Al$_2$WTi$_3$ (P4/mmm) by r2SCAN meta-GGA => density of states within about 0.4 eV of the Fermi energy 0.650 states/eV per atom
Ti6HfNb2In3 (Cmmm) by TM => density of states within about 0.4 eV of the Fermi energy 1.162 states/eV per atom
Al (R$\bar{3}$m) by DFT-LDA => density of states within about 0.4 eV of the Fermi energy 0.245 states/eV per atom
CdZnLa$_3$ (Cmcm) by SOGGA => density of states within about 0.4 eV of the Fermi energy 0.994 states/eV per atom, energy relative to the composition-weighted average of La$_3$Zn$_2$ and La$_3$Cd$_2$ in their I4/mmm forms 17.18 meV/atom
Ta2Nb3VC6 (P3m1) by r2SCAN meta-GGA => density of states within about 0.4 eV of the Fermi energy 0.372 states/eV per atom
RhCuNb$_2$ (C2/m) by vdW-DF3-opt2 => density of states within about 0.4 eV of the Fermi energy 0.781 states/eV per atom, energy relative to the composition-weighted average of NbRh and NbCu in their P2/m forms -24.71 meV/atom
InPdY (P$\bar{6}$2m) by HSE06 hybrid DFT => density of states within about 0.4 eV of the Fermi energy 0.488 states/eV per atom, maximum phonon frequency at Γ (simulation cell) 174.8 cm⁻¹
RhMo (Cmmm) by TM => density of states within about 0.4 eV of the Fermi energy 0.631 states/eV per atom
CaLaGaSi (Amm2) by r2SCAN meta-GGA => density of states within about 0.4 eV of the Fermi energy 0.451 states/eV per atom
Zn$_2$AuLaGe (Fmm2) by GAM => density of states within about 0.4 eV of the Fermi energy 0.449 states/eV per atom
Mn2CoNi9 (P-3m1) by optB88-vdW => density of states within about 0.4 eV of the Fermi energy 1.151 states/eV per atom, spin polarization near E$_F$ -31.69 %, highest spin moment of any atom 3.283 μ_B
alpha-Ti (P6$_3$/mmc) by optB88-vdW => density of states within about 0.4 eV of the Fermi energy 1.343 states/eV per atom
Ba4Mg2CuAuSn4 (Imm2) by rev-vdW-DF2 => density of states within about 0.4 eV of the Fermi energy 0.721 states/eV per atom
La4Pd3O8 (I4/mmm) by TM => density of states within about 0.4 eV of the Fermi energy 0.157 states/eV per atom
ordered SrCo$_3$Al$_{0.5}$Ga$_{1.5}$ (P$\bar{6}$m2) by GGA-PBEsol => density of states within about 0.4 eV of the Fermi energy 1.130 states/eV per atom, spin polarization near E$_F$ -54.36 %, Hill-averaged shear modulus G$_H$ 61.12 GPa, E$_{Hill}$ 155.9 GPa, maximum phonon frequency at Γ (simulation cell) 372.9 cm⁻¹, highest spin moment of any atom 0.826 μ_B
VTa (P4/nmm), periodic 2/2 multilayer by GGA-PBEsol => density of states within about 0.4 eV of the Fermi energy 1.437 states/eV per atom, direction-averaged ω$_p$ 7.307 eV, unscreened plasma energy in the basal plane 7.405 eV, unscreened plasma frequency along c 7.107 eV, direction-averaged ρλ 4.421 10⁻¹⁶ Ω m², basal-plane ρλ 4.284 10⁻¹⁶ Ω m²